Simulation summary

formula & symmetry & theory & result \\
\hline
YSc3Zr2N6 & C2/m & DFT-r2SCAN & electrons per atom (filled shells, Y 4d) 1.6; band centre from the Fermi level (filled shells, Y 4d) -4.04 eV; electrons per atom (filled shells, Sc 3d) 1.5; band centre from the Fermi level (filled shells, Sc 3d) -3.83 eV; electrons per atom (filled shells, Zr 4d) 2.3; band centre from the Fermi level (filled shells, Zr 4d) -4.33 eV \\
NaIn2F7 & Cmmm & r²SCAN shifted to the HSE06 gap & refractive index at long wavelengths 1.44; electronic permittivity 2.07; refractive index at 589 nm 1.45; birefringence at long wavelengths 0.009; birefringence at 589 nm 0.010; Abbe number 73 \\
Zr2MnRu & Fm-3m & DFT-r2SCAN & reflectance (450 nm) 47 %; reflectance (550 nm) 51 %; reflectance (633 nm) 53 %; reflectance (650 nm) 53 % \\
CrPb2CsBr8 & P-1, #2 & r²SCAN+U+rVV10 & distance to the next valence band of its spin 0.03 eV \\
KLiMoO4·H2O & Pbca, #61 & r²SCAN + SOC & valence spin splitting 0.00 meV; valence spin splitting coefficient α 0.00 eV Å; conduction spin splitting 0.00 meV; conduction spin splitting coefficient α 0.00 eV Å \\
Zn5Ag2Ba & Immm, #71 & DFT-r2SCAN & interband ε2 (0.5 eV) 98; interband ε2 (0.75 eV) 63; interband ε2 (1 eV) 46; interband ε2 (1.25 eV) 35; interband ε2 (1.5 eV) 29; interband ε2 (2 eV) 16 \\
In4CuPd & P4/mmm, #123 & DFT-r2SCAN & volume 21.3 Å³ per atom \\
PtNi2S6 & C2/m, #12 & r²SCAN+rVV10 & electron effective mass 0.62 electron masses \\
VZnBi2O6 & P4mm, #99 & r²SCAN+U & sizes of spin moments (with spin-orbit coupling, V) 0.70 μB \\
BiScS2 & P2/c & r²SCAN+rVV10 & interband ε2 (3 eV) 11; interband ε2 (5 eV) 6.8 \\
Ga4Au8Ca & I4/mmm, #139 & DFT-r2SCAN & interband ε2 (0.5 eV) 118; interband ε2 (0.75 eV) 61; interband ε2 (1 eV) 38; interband ε2 (1.25 eV) 30; interband ε2 (1.5 eV) 26; interband ε2 (2 eV) 15 \\
AlMn4SiC2 & P-6m2, #187 & DFT-r2SCAN & shear modulus 94.7 GPa; Young's modulus 242 GPa; Poisson ratio 0.28; density 5.72 g/cm³; hydrostatic bulk modulus 183 GPa; universal anisotropy index 0.06 \\